First-principles data

When Co3Ni (P-6m2) is calculated with WC (remark: doubtful: it includes the strain energy of another functional's geometry), the energy difference ΔE with respect to the P2/m phase is 5.91 meV atom⁻¹.